First-principles data

Task: estimate the rev-vdW-DF2 result for GeH4 on the bare copper (100) surface (coverage 0.99 per nm², reacted: split into GeH3 (on Cu) and H (on Cu), 1 Ge-H bond opened).
Answer: shortest Ge_ads–Cu_surf bond distance 2.50 Å